- Pt6AuSb in Fm-3m, No. 225: SG4 density of states N(E) averaged over approximately E_F ± 0.2 eV 0.853 states/eV per atom, Voigt–Reuss–Hill shear modulus 47.70 GPa, VRH-averaged elastic modulus E 134.4 GPa, C11 286.7 GPa, C12 225.9 GPa, C44 64.57 GPa
- Ti2Ge in I4/mcm: r2SCAN+SOC density of states N(E) averaged over approximately E_F ± 0.2 eV 0.463 states/eV per atom
- MgZn2SbS4 in I-42m, No. 121: vdW-DF3-opt1 density of states N(E) averaged over approximately E_F ± 0.2 eV 0.723 states/eV per atom
- LiSnP in P6_3mc, No. 186: DFT-PBEsol density of states N(E) averaged over approximately E_F ± 0.2 eV 0.306 states/eV per atom, C11 75.52 GPa, C12 85.59 GPa, C13 1.64 GPa, C33 67.89 GPa, C44 8.70 GPa
- L12 CrNi3 in Pm-3m, No. 221, uniaxial [001] strain of +2%: MS-PBEl density of states N(E) averaged over approximately E_F ± 0.2 eV 0.938 states/eV per atom, avg. Fermi velocity v_F 2.166 10⁵ m/s, spin polarization near the Fermi level 74.58 %, largest atomic spin magnetic moment 2.623 Bohr magnetons, ΔE vs. the undeformed cell 1.931 meV atom⁻¹, uniaxial stress (+ tensile, − compressive) 3.678 GPa
- HfCu4Au in F-43m: DFT-r2SCAN density of states N(E) averaged over approximately E_F ± 0.2 eV 0.492 states/eV per atom, direction-averaged Drude plasma frequency 4.523 eV, ρ_0λ averaged over transport directions 10.89 10⁻¹⁶ Ω m²
- TaO2 in P-3m1, No. 164: HSE06+D3(BJ) density of states N(E) averaged over approximately E_F ± 0.2 eV 0.462 states/eV per atom, avg. Fermi velocity v_F 4.715 10⁵ m/s
- TiNb2Mn3 in P4/mmm, No. 123, uniaxial [100] strain of -0.5%: AM05 density of states N(E) averaged over approximately E_F ± 0.2 eV 0.700 states/eV per atom, spin polarization near the Fermi level -18.65 %, largest atomic spin magnetic moment 0.238 Bohr magnetons